{"formula": "Ca3Zn2Si4", "sg": "C2/m", "case": "(110) surface, 7.7 Å film", "xc": "r²SCAN+D4", "workfunction [eV]": 3.52}